Formula & Symmetry & Case & Method & Volume per atom [A^3/atom] \\
\hline
Cr2CN & P-6m2, No. 187 & -3% uniaxial strain along [0001] & PBE & 8.1 \\